DFT results

Sc2Ni9Sn [P4/mmm] by r2SCAN meta-GGA => DOS at the Fermi level (SOC included) 0.71 per eV per atom
Ba2Hg3Sb2 [C2/m, #12] by r²SCAN+rVV10 => DOS at the Fermi level (SOC included) 0.06 per eV per atom
Hf4PdGa [I422, #97] by r2SCAN meta-GGA => DOS at the Fermi level (SOC included) 0.85 per eV per atom
MoRh4Pt4 [I4/mmm] by r2SCAN meta-GGA => DOS at the Fermi level (SOC included) 0.97 per eV per atom